DFT results

[DFT (r2SCAN)] InPd2Ba2 in C2/c: lowest plasmon = 8.62 eV